DFT results

formula & symmetry & case & method & calculated E$_{gap}$ (HOMO-LUMO) [eV] \\
\hline
rhombohedral ordered Cd$_{0.5}$Hg$_{0.5}$S$_{0.5}$Te$_{0.5}$ & R3m & Bi incorporated on the Te sublattice (Bi$_{\mathrm{Te}}$), 1 in 7 & GGA-PBE & 0.000 \\